PdAl (#198), Pd-rich by 0.2 at.%
functional: PBEsol + dilute-defect thermodynamics
remark: the same calculation in r2SCAN missed its lab check on diffusion in compounds
effective activation energy for diffusion via the Pd interstitial at 300 °C (formation + migration): 3.39 eV